First-principles data

| formula | space group | functional | √⟨u²⟩ per Cartesian component for Ho at 298 K [Å] | √⟨u²⟩ per Cartesian component for Ga at 298 K [Å] | √⟨u²⟩ per Cartesian component for O at 298 K [Å] |
|---|---|---|---|---|---|
| Ho3GaO6 | Cmc21 | DFT (r2SCAN) | 0.062 | 0.066 | 0.075 |